DFT results

| formula | space group | case | functional | remark | result |
|---|---|---|---|---|---|
| hydroxylated α-cristobalite SiO₂(101) (single silanols, 4.9 OH/nm²) | - | C atom (in a molecule with no bond to the surface; bonded to 3 H and C; one of 2 alike) of intact adsorbed Hf(MeCp)2Me(OMe), at a coverage of 0.61/nm² | PBEsol ΔSCF on r²SCAN+rVV10 geometries | its lab check passed, but had no case like this | binding energy Eb of the carbon 1s level with respect to the vacuum level of the surface without adsorbates (calibrated to one measured line) 290.16 eV |
| Si2N2O | Cmc21 | N on O's site, charge -1, atom: Si with 4 N at 1.62 to 1.77 Å, 1.6 Å from the defect | r2SCAN | - | Si Bader charge q (ground state) 3.08 e; shift in the QTAIM atomic charge of Si from its value in the defect-free crystal -0.05 e |
| amorphous InGaZnO₄ | - | O atom (bonded to 2 Ga and 1 Zn; 3.49 Å from the defect) at an O vacancy (charge 0; the missing O was bonded to 1 In, 1 Ga and 2 Zn; nearest metals In at 1.7 Å, Ga at 1.7 Å, Zn at 2.4 Å, Zn at 2.8 Å and In at 3.6 Å) | HSE06 on r²SCAN geometries | such values missed their lab check; a learned potential made the glass | ¹⁷O quadrupolar coupling constant C_Q -5.19 MHz |
| gas-phase reaction TiF4(NCMe) → TiF4 + MeCN | - | NCMe: acetonitrile | a collision-limit estimate on r²SCAN-D4//PBE0-D3(BJ) | not checked against measurements | upper-bound log10 k(p→∞) at 200 °C, with k in s⁻¹ 11.3; upper-bound log10 k(p→∞) at 300 °C, with k in s⁻¹ 12.3; upper-bound log10 k(p→∞) at 400 °C, with k in s⁻¹ 13.0 |
| the reaction AlH3F* → AlH2F* + H* on Al-terminated RuAl(100) | - | - | RPBE//rev-vdW-DF2 | this method puts whole depositions too far uphill | ΔE_rxn (species adsorbed separately) 0.53 eV |
| gas-phase dissociation RhMe3⁺ → RhMe2⁺ + CH3 | - | - | ωB97M-V//ωB97X-D3(BJ) | not checked against measurements; a ground state's spin is unsure | ΔE_diss(0 K) 2.50 eV |
| Ga-doped wurtzite Al₀.₆₇Sc₀.₃₃N with Ga on 25% of cation sites | - | zero stress, one Al₂₀Sc₁₆Ga₁₂N₄₈ special quasirandom structure (SQS), single-domain | PBEsol | the same calculation in r2SCAN+rVV10 missed its lab check | d33 20.9 pm/V; d31 -7.8 pm/V; d15 -3.1 pm/V; film piezoelectric modulus d33,f under substrate clamping, along c 11.16 pm/V |
| clean NiAl(110) slab | - | surface Al atom (bonded to 6 Ni and 2 Al, and to O of the adsorbate; 0.4 Å above the adsorbate-free surface's top heavy atom) beside intact adsorbed SiMe3(OMe), at a coverage of 1.08/nm² | PBEsol ΔSCF on r²SCAN+rVV10 geometries | its lab check passed, but had no case like this; its calibration, in a metal, may not carry over | binding energy Eb of the aluminum 2p3/2 level with respect to the Fermi energy after calibration to one experimental line 72.91 eV |
| Al at the Σ5 (001) twist grain boundary in bcc Mo | - | one solute atom per 0.99 nm² | PBEsol | the same calculation in r2SCAN missed its lab check | E_seg at the most favorable segregation site, relative to a substitutional site in bulk Mo (negative if bound) -0.21 eV |
| amorphous Ga-Zn mixed oxide with a molar Ga-to-Zn ratio of 2:1 | - | O atom (bonded to 1 Ga and 3 Zn at 1.97 to 2.26 Å), defect-free, melt-quenched sample 2 | r²SCAN with semicore states | such values missed their lab check; a learned potential made the glass | ¹⁷O quadrupolar coupling constant C_Q 2.87 MHz |
| TiN(111), with a full layer of O in the places of the next N, and H on one O in three | - | surface Ti atom (bonded to 3 O, and to O and C of the adsorbate; 0.7 Å above the adsorbate-free surface's top heavy atom) beside intact adsorbed hexafluoroacetylacetone (enol), coverage 1.08 per nm² | r²SCAN+rVV10 | an idealized termination; a bond of the surface opens | min. Ti-O bond distance 1.81 Å; Ti-O bond length (max) 2.05 Å; substrate–adsorbate bond distance d(Ti–O) 1.90 Å; substrate–adsorbate bond distance d(Ti–C) 2.07 Å |
| monoclinic P21/c ZrO₂ with 6.25% cation-site Er doping and 1.56% of O sites vacant for charge compensation | - | coherent with the (001) plane of the polar phase at +2% biaxial strain, in its own most stable orientation, one SQS supercell (Zr₃₀Er₂O₆₃) | LDA | not checked against measurements | shortest pseudocubic lattice parameter 5.131 Å; pseudocubic lattice parameter bpc, with apc ≤ bpc ≤ cpc 5.133 Å; longest pseudocubic lattice parameter 5.324 Å |